Q: What does r2SCAN give for BaZrO$_3$ (Pm$\bar{3}$m, no. 221) (cubic perovskite structure, in tension along [100], other stresses relaxed) (remark: past the first instability in r2SCAN)?
A: The separation of the zirconium–oxygen neighbours most extended by the load at 5% applied tensile strain is 2.208 angstrom, the separation of the zirconium–oxygen neighbours most extended by the load at 7.5% applied tensile strain is 2.260 angstrom, the separation of the zirconium–oxygen neighbours most extended by the load at 10% applied tensile strain is 2.313 angstrom, the separation of the zirconium–oxygen neighbours most extended by the load at 12.5% applied tensile strain is 2.366 angstrom, the separation of the zirconium–oxygen neighbours most extended by the load at 15% applied tensile strain is 2.418 angstrom and the separation of the zirconium–oxygen neighbours most extended by the load at 17.5% applied tensile strain is 2.471 angstrom.